DFT results

compound  symmetry  case  theory  remark  Seebeck coefficient at 900 K (doping 1e+18 per cm³) [μV/K]  Seebeck coefficient at 900 K (doping 1e+19 per cm³) [μV/K]  Seebeck coefficient at 900 K (doping 1e+20 per cm³) [μV/K]  Seebeck coefficient at 900 K (doping 1e+21 per cm³) [μV/K]
monoclinic barium tetrafluoroborate  C2/m  p-type transport  r2SCAN+SOC  The holes are so heavy that they may hop rather than move in bands, which the calculation assumes  933  735  537  340
tetragonal Ag$_{6}$CrO$_{8}$Si  I4$_{1}$/amd  electron transport  r2SCAN+SOC  The undoped crystal's own electrons and holes change the coefficient by 10 μV/K or more up to 10²⁰ per cm³ at 300 K, up to 10²⁰ at 600 K and up to 10²⁰ at 900 K, and the second set's often at heavier doping and lower temperature too. Those values hang on the gap, and on giving electrons and holes the same relaxation time. r2SCAN can close a real gap. HSE06 gives these bands a gap of 0.68 eV  -65  -66  -81  -52